First-principles data

r2SCAN+rVV10 predicts that the reaction TaCl5 → TaCl4* + Cl* (dissociative adsorption) on bare monoclinic HfO2(-111) (1.31 nm² cell) has a saddle-point distance R(Ta···O) of the bond formed in the reaction of 1.84 Å, a saddle-point distance R(Cl···Hf) of the bond formed in the reaction of 2.46 Å and a saddle-point distance R(Ta···Cl) of the bond broken in the reaction of 3.35 Å.